Calculated properties

PET-MAD-S 1.6 (machine-learned potential) run on Ti₅Te₄ in I4/m, neutral Te vacancy, supercell of 27 atoms, under titanium-rich conditions finished: defect formation enthalpy ΔH_f = 1.98 eV
DFT (PBEsol) run on CaAuAgIn in F-43m, neutral Ag-on-In antisite, 32-atom cell, from the pure elements (remark: doubtful) finished: defect formation enthalpy ΔH_f = 0.52 eV
OFR2 run on Sr₂BiF₂ in I4/mmm, neutral Sr vacancy, 25-atom simulation cell, with respect to the elemental phases (remark: doubtful: it includes the strain energy of another functional's geometry) finished: defect formation enthalpy ΔH_f = 4.10 eV
hybrid DFT (HSE06) run on NiCu₅Al₄ in Cm, neutral antisite Al on the Cu sublattice (next to 6 Al, 4 Cu and 2 Ni), 30-atom simulation cell, with respect to the elemental phases (remark: doubtful: it includes the strain energy of another functional's geometry) finished: defect formation enthalpy ΔH_f = 0.08 eV
DFT (r2SCAN) run on MgZn₇O₈ in C2, neutral Zn vacancy (site 1 of 4), 32-atom simulation cell, with respect to the elemental phases finished: defect formation enthalpy ΔH_f = 6.24 eV
DFT (PBEsol) run on Ti₆CuZn in P4/mmm, neutral Ti vacancy (next to 2 Cu, 8 Ti and 2 Zn), 32-atom simulation cell, with respect to the elemental phases finished: defect formation enthalpy ΔH_f = 1.89 eV
DFT (r2SCAN) run on Sr2Pt3PdSi4 in P-4m2, neutral Si vacancy (site 1 of 3), 30-atom cell, from the pure elements finished: defect formation enthalpy ΔH_f = 1.36 eV
r2SCAN-L run on Ca3Ga4Al2 in C2/m, neutral C interstitial, 27-atom cell, from the pure elements (remark: doubtful: it includes the strain energy of another functional's geometry) finished: defect formation enthalpy ΔH_f = 1.50 eV